First-principles data

With HSE06 hybrid DFT, we obtain for monoclinic lutetium tantalum niobium oxide (Lu2TaNbO8) [C2] an enthalpy of mixing ΔH_mix from the C2/c end members LuTaO4 and LuNbO4 of 0.240 meV atom⁻¹.